Simulation summary

Crystal & Space group & Case & Functional & Remark & Result \\
\hline
single gas-phase pair of neutral Mn and Br atoms & - & lowest electronic state identified & scalar-relativistic r2SCAN & - & highest occupied molecular orbital energy at a separation of 1.2 Å -5.02 eV; highest occupied molecular orbital energy at a separation of 1.3 Å -4.93 eV; highest occupied molecular orbital energy at a separation of 1.4 Å -4.71 eV; highest occupied molecular orbital energy at a separation of 1.5 Å -4.50 eV; highest occupied molecular orbital energy at a separation of 1.6 Å -4.35 eV; highest occupied molecular orbital energy at a separation of 1.8 Å -4.24 eV \\
surface reaction AlH2I* → AlH2* + I* on the Al-terminated γ-TiAl(110) surface & - & - & RPBE//rev-vdW-DF2 & this method puts whole depositions too far uphill; a bond is so stretched that an adsorbate may be little more than its pieces & reaction energy relative to isolated adsorbed species, without coadsorbate interactions 0.31 eV \\
a-InGaZnO4 model prepared by cooling at 270 K/ps & - & Ga atom (bonded to 4 O; 3.94 Å from the defect) at an O vacancy (charge 0; the missing O was bonded to 2 In and 1 Ga; nearest metals In at 1.7 Å, In at 1.8 Å, Ga at 2.4 Å, Ga at 3.5 Å and In at 3.7 Å) & LAK on r2SCAN geometries & such values missed their lab check; a learned potential made the glass; includes a lasting rearrangement of the glass; the sign means little, as η is near 1 & nuclear quadrupole coupling constant C_Q of ⁷¹Ga -9.7 MHz \\
H2O adsorbed on fluorinated α-Al2O3(0001) with 5.1 terminal F and 5.1 bridging F per nm² & - & intact molecule, surface coverage 0.73 nm^-2 & r2SCAN+rVV10 & a bond of the surface opens & adsorption-induced deformation energy of the surface 0.90 eV; adsorbate distortion energy 0.05 eV; interaction energy between the distorted adsorbate and distorted surface -2.41 eV; nonlocal dispersion contribution to the adsorption energy -0.13 eV; change in vibrational zero-point energy (ZPE) due to adsorption 0.12 eV; highest normal-mode wavenumber of the adsorbate in the harmonic approximation 3807 1/cm \\
monoclinic gallium oxide & - & O-site C, charge +1, spin 1/2, on the O site with 3 Ga at a mean 1.87 Å, about Cs symmetry, nucleus: O with 3 Ga at 1.84 to 1.96 Å, 3.2 Å from the atom with the most spin, mean of 2 alike & DD-PBE0 on HSE06 geometries & this charge is never the stable one & Fermi contact hyperfine coupling a_iso of ¹⁷O -5.06 MHz; uniaxial hyperfine constant b of the oxygen-17 nucleus (A∥ = a + 2b) -4.65 MHz; ¹⁷O quadrupole coupling constant 5.34 MHz; net unpaired spin inside the atomic Voronoi polyhedron 0.025 electrons \\
gas-phase reaction CH3C(CH3)NCCH → CH3C(CH2)NCCH + H & - & - & rev-vdW-DF2//PBE0-D3(BJ) & - & ΔH_298K of reaction 346.0 kJ mol⁻¹ \\
aqueous equilibrium [La(H2O)9]³⁺ ⇌ [La(OH)(H2O)7]²⁺ + H2O + H⁺ & - & - & ωB97M-V/C-PCM//B3LYP-D4 with no outer waters and a literature proton hydration energy & the same calculation in ωB97M-V/SMD missed its lab check & ionisation constant pKa at 25 °C 7.9 \\
wurtzite AlN alloyed with Zn and V at 33.3% and 16.7% of the cation sites, respectively & - & unstressed, one Al24Zn16V8N48 SQS, +P to −P along the lowest unconstrained path located, 48 f.u. switched & HSE06 on r2SCAN+rVV10 geometries & - & computed band-gap energy (at the transition state) 1.38 eV \\
antipolar orthorhombic (Pbca) HfO2 & - & clamped to the polar phase's (111) plane at +2% biaxial strain, in its own lowest orientation & r2SCAN+rVV10 & - & crystal volume per cation-sublattice site 33.74 Å3; in-plane film stress, averaged over the two in-plane directions (tensile > 0) 8.7 GPa \\
alpha-quartz silica & P3221, No. 154 & Si-site Sb, charge 0, spin 1/2, about C1 symmetry, nucleus: O with 1 Si at 1.62 Å and 1 Sb at 1.97 Å, 1.97 Å from the atom with the most spin & HSE06 & - & oxygen-17 hyperfine interaction tensor eigenvalue closest to zero -58.7 MHz; ¹⁷O A-tensor eigenvalue of intermediate magnitude -58.9 MHz; principal component of A(¹⁷O) with the largest absolute value -182 MHz; core contribution to the ¹⁷O Fermi contact term 33.4 MHz \\
loss of one H atom from adsorbed CH3C(CH3)OH to the Mo(110) surface, leaving CH3C(CH3)O* and H* & - & - & r2SCAN+rVV10//rev-vdW-DF2 & not checked against measurements & reaction energy relative to isolated adsorbed species, without coadsorbate interactions -1.46 eV \\
2-atom Au cluster on Ru(0001), with a full layer of H in fcc hollows & - & most stable three-dimensional or standing geometry & r2SCAN+rVV10 & - & min. d(Au–Au), intracluster 2.49 angstrom; shortest distance to a surface H atom 2.08 angstrom; sum of the Bader charges of the cluster atoms -0.19 e; net spin magnetization of the cluster by Hirshfeld partitioning 0.0 μ_B; cluster adhesion energy referenced to the unrelaxed gas-phase cluster in its supported shape (positive means bound) 2.13 eV \\
octafluorocyclobutane adsorbed on bare Ti(0001) & - & intact molecule, surface coverage 0.84 nm^-2 & rev-vdW-DF2 & the same calculation in r2SCAN+rVV10 missed its lab check; the program warned about an electronic state; at best metastable, as a reacted form is lower in r2SCAN+rVV10 & adsorbate binding energy Eb (more negative = stronger binding) -0.24 eV \\
surface reaction Ti(NH2)F3(ads) → Ti(HF)(NH)F2(ads) on TiN(100) with N/Ti termination & - & - & rev-vdW-DF2 & this method puts whole depositions too far uphill & reaction energy relative to isolated adsorbed species, without coadsorbate interactions 2.47 eV \\
a-Si3N4 with 4.3 NH2/nm² and 4.3 NH/nm² & - & MoO2Br2 adsorbed on a full inhibitor layer of acetylacetone (enol) (bound by Hacac + NH2* → C5H7O2* + NH3; 3.4 per nm²), 1.16 nm² of surface per supercell & rev-vdW-DF2//r2SCAN+rVV10 & not checked against measurements; one patch of a glass that a learned potential made; the slab has a lower form & adsorption energy of the intact molecule, negative when bound -0.82 eV \\
CH3CH(CH2)CH3 detachment step on Al–Sc-terminated Al3Sc(111) (AlCp(CH3CH(CH2)CH3)2* → AlCp(CH3CH(CH2)CH3)* + CH3CH(CH2)CH3*) & - & - & RPBE//rev-vdW-DF2 & the reactant is unbound in this method, so this means little & forward activation barrier from the adsorbed reactant 0.61 eV \\
P-doped Si3Ge (P-4m2, 2.08% of Ge sites substituted, 2.5×10²⁰ cm⁻³) & - & ordered alloy phase, periodic dopants in the neutral charge state, lattice vectors of the r2SCAN-relaxed undoped host & r2SCAN & not checked against measurements & spin-orbit correction to the Fermi energy measured from the conduction band minimum of the undoped host with rigid bands at the same electron density 0.000 eV \\
single gas-phase pair of neutral H and Cd atoms & - & pair energy minus the sum of the isolated-atom energies, lowest state found & scalar-relativistic MP2 & not checked against measurements & pair interaction energy at an interatomic distance of 0.6 Å 61.69 eV; pair interaction energy at an interatomic distance of 0.7 Å 36.17 eV; pair interaction energy at an interatomic distance of 0.8 Å 21.90 eV; pair interaction energy at an interatomic distance of 0.9 Å 13.37 eV; pair interaction energy at an interatomic distance of 1 Å 8.043 eV; pair interaction energy at an interatomic distance of 1.1 Å 4.645 eV \\
amorphous In-Ga-Zn oxide (In:Ga:Zn = 1:3:6) & - & O atom (neighbours Ga at 1.89 Å (which has 4 O), Ga at 1.97 Å (3 O), Zn at 2.15 Å (5 O), Zn at 2.18 Å (4 O); 2.55 Å from the defect) at an O vacancy holding one H (charge -1; as H on metal; the missing O was bonded to 2 Ga and 1 Zn; nearest metals Ga at 1.8 Å, Zn at 2.0 Å, Ga at 2.4 Å, Zn at 2.5 Å and Zn at 3.1 Å) & HSE06 ΔSCF on r2SCAN geometries & not checked against measurements; a learned potential made the glass; it may ionize in a larger cell; metals trap two of the electrons, and in HSE06 such forms are almost never as stable as charge +1; without the cell's charged background, about 0.2 eV higher per unit of positive charge & O 1s chemical shift in binding energy, referenced to the average of all O sites in the defect-free film 0.00 eV \\
V_O with 2 added H near the a-Al2O3/a-InGaZnO4 interface & - & d_int = 1.6 Å (in a-InGaZnO4, from interface #2) & HSE06 & one site in one model; includes a wider rearrangement of the stack; a lower structure may be missing; the passivant doesn't stay bonded at the defect; a nearby site is lower; a lower state of another sort isn't counted; an unsure charge correction; not checked against measurements & H binding energy, positive when bound, referenced to 2 separate H_i 4.7 Å into a-InGaZnO4, EF at the VBM of a-InGaZnO4 -1.59 eV; Eb (positive = bound) vs. 2 isolated interstitial H atoms 4.7 Å into a-InGaZnO4, EF at midgap of a-InGaZnO4 -1.59 eV \\
a-InGaZnO (In:Ga:Zn = 1:4:1) & - & O atom (neighbours Ga at 1.86 Å (which has 3 O), Ga at 1.90 Å (5 O), Ga at 1.90 Å (4 O); 2.12 Å from the defect) at an O vacancy (charge +1; the missing O was bonded to 3 Ga; nearest metals Ga at 1.6 Å, Ga at 1.8 Å, Ga at 2.4 Å, Ga at 3.6 Å and Ga at 3.7 Å) & r2SCAN & a learned potential made the glass; this form is never the stable one in HSE06 & s contribution to the local spin moment in the PAW sphere 0.008 electrons; α minus β p-electron population in the atom's PAW sphere 0.055 electrons \\
amorphous SiOCN containing 11 atomic percent hydrogen (modeled as Si40O40N18C10H14) & - & one H2O molecule, static geometry at the minimum-energy site of one simulation cell, centre 1.89 Å from the closest atom of the guest-free glass, closest contact O···H = 1.82 Å & r2SCAN+rVV10 & the glass is a bond-switching model; for the intact gas, which may also react with the glass & 7th largest harmonic wavenumber of the guest species with the host immobilized 180 1/cm; 8th largest harmonic wavenumber of the guest species with the host immobilized 100 1/cm; 9th largest harmonic wavenumber of the guest species with the host immobilized 90 1/cm \\
Cu(111) (clean surface) & - & reaction C2F3O2* → CF3* + CO2 at a full inhibitor layer of CF3COOH (bound by CF3COOH → C2O2F3* + ½ H2; 6.1 per nm²), 1.48 nm² of surface per supercell & r2SCAN+rVV10 & this method missed its lab check on layers' densities and losses; other bonds change too; the gaseous product is hardly bound there & ΔE_rxn to the adsorbed products 2.08 eV \\
the gas-phase ion-pair formation e⁻ + PO(OMe)2 → P(OMe)2⁺ + O⁻ + e⁻ & - & - & B2GP-PLYP-D3(BJ)//ωB97X-D3(BJ) & not checked against measurements & thermodynamic energy threshold E_thr at 0 K 10.37 eV \\
gaseous AuMe(C2H4)⁺ & - & doublet, cation of: (ethylene)(methyl)gold & ωB97X-D3(BJ) & - & zero point energy (ZPE) 2.391 eV \\
gas-phase ion-pair formation e⁻ + SnH2Et → SnH2⁻ + C2H5⁺ + e⁻ & - & - & ωB97M-V//ωB97X-D3(BJ) & not checked against measurements & thermodynamic energy threshold E_thr at 0 K 8.40 eV \\
gadolinium-doped ZrO2, antipolar orthorhombic phase (Pbca), 6.25% of cation sites doped, 1.56% of oxygen sites vacant as compensation & - & epitaxially strained to the (001) plane of the polar phase at +3% biaxial strain, in its own lowest-energy orientation, single Zr30Gd2O63 SQS & LDA & not checked against measurements & relative energy (polar Pca2_1 film = 0) -27.8 meV per formula unit \\
gas-phase reaction TiCl3 → TiCl2 + Cl & - & - & a collision-limit estimate on r2SCAN-D4//PBE0-D3(BJ) with Lindemann falloff & not checked against measurements & log10 of an upper bound on the rate constant in s⁻¹ at 300 °C, in 100 Pa of N2 -27.3 \\
the reaction CH3NH* → CH2NH* + H* on Al/Ni-terminated NiAl(110) & - & - & RPBE//rev-vdW-DF2 & not checked against measurements & reaction energy relative to isolated adsorbed species, without coadsorbate interactions 0.64 eV \\
aqueous-phase Si–C scission by HF in the Si(OH)F2-CH2SiH3 cluster model of SiC or SiCO & - & extra explicit waters: 3, etchant: 1 M, mechanism: associative & ωB97M-V/C-PCM//B3LYP-D4 & this method missed its lab check & effective activation Gibbs energy at 25 °C (maximum rise above the lowest preceding minimum, reactants included) 152.9 kJ mol⁻¹; log10 of the per-bond transition state theory rate in s⁻¹ at 25 °C in 1 M etchant -14.0 \\
the 180° domain wall on (11-20) in wurtzite AlN & - & the armchair inversion boundary, at -4% biaxial strain across the polar axis & r2SCAN+rVV10 & not checked against measurements & EDW 360.1 mJ/m²; ΔE‡ for a one-step displacement of the whole domain wall, per wall area 461.1 mJ/m²; electric field that suppresses the barrier to collective motion of the entire domain wall at 0 K 38 MV/cm; polarization change from one side of the DW to the other 310.0 μC/cm² \\
gaseous FeF(CO)2 & - & name: dicarbonylfluoroiron & ωB97M-V//ωB97X-D3(BJ) & not checked against measurements; unsure, as CCSD(T) disagrees; a ground state's spin is unsure; spin-contaminated & adiabatic electron affinity 1.64 eV \\